(110) ZnPt4Co surface (P4/mmm), 5.8 Å thin film by PBEsol+SOC => net magnetization 0.5 μ_B/atom